* Sn3Pt2 [R-3c, #167]: DFT-LDA (remark: doubtful: it includes the strain energy of another functional's geometry) enthalpy of formation -0.38 eV atom⁻¹
* AlCuPtTi [F-43m, #216]: DFT-LDA (remark: doubtful: it includes the strain energy of another functional's geometry) enthalpy of formation -0.73 eV atom⁻¹
* Cs2SnCl2I2 [I4/mmm]: TM (remark: doubtful: it includes the strain energy of another functional's geometry) enthalpy of formation -1.56 eV atom⁻¹
* WAs2 [C2/m, #12]: PET-MAD-S 1.6 (machine-learned potential) enthalpy of formation -0.08 eV atom⁻¹
* Mg3Y3AgZn2 [P-62m]: r2SCAN meta-GGA enthalpy of formation -0.33 eV atom⁻¹
* ZrGeSSe3 [Cmc21, #36]: r2SCAN meta-GGA (remark: doubtful: it includes the strain energy of another functional's geometry) enthalpy of formation -0.94 eV atom⁻¹
* GaY2Te [Cmcm, #63]: r2SCAN meta-GGA enthalpy of formation -1.21 eV atom⁻¹
* LuCuO3 [Pnma]: DFT (PBEsol) enthalpy of formation -2.06 eV atom⁻¹